{"formula": "Hf3TiAl2C2", "sg": "P3m1", "case": "-1.5% biaxial strain in the (10-10) plane", "xc": "GGA-PBEsol", "volume [Å³/atom]": 15.4}
{"formula": "Ru2PtAg", "sg": "P3m1", "case": "+1.5% biaxial strain in the (0001) plane", "xc": "r²SCAN", "remark": "doubtful", "strain-induced change in total energy [meV atom⁻¹]": 9.442}
{"formula": "spinel CdGa2O4", "sg": "Fd-3m", "xc": "GGA-PBE", "isotropic Poisson ratio (VRH)": 0.343, "longitudinal wave speed cL in a polycrystal [km s⁻¹]": 6.015, "isotropic aggregate VS [km s⁻¹]": 2.940, "elastic Debye temperature θD [K]": 429.7}
{"formula": "Sc2Te3", "case": "2D sheet", "xc": "LDA", "remark": "without LO-TO splitting", "highest optical phonon frequency at Γ [1/cm]": 260}
{"formula": "LiNbO3-type MgSiO3", "xc": "GGA-PBEsol", "hole effective mass (harmonic mean over directions) [m_0]": 1.772}
{"formula": "Y2GaAlN4", "sg": "Cm", "xc": "PET-OMat-S (machine-learned potential)", "volume [Å³/atom]": 14.8}
{"formula": "Pb2SnTiO6", "sg": "P4/mmm", "xc": "GGA-PBEsol", "remark": "doubtful", "conduction-band effective mass [m_0]": 0.70}
{"formula": "α-NaAlO2", "case": "-1.2% biaxial strain in the (0001) plane", "xc": "GGA-PBE", "lowest zone-center optical phonon frequency (negative if imaginary) [1/cm]": 195.4, "ε∞ (isotropic average)": 2.947, "directionally averaged long-wavelength refractive index": 1.717, "signed birefringence (nε − nω)": -0.056, "measured": "unstrained NaAlO2 (Pna21): refractive index 1.566 (at 589 nm)"}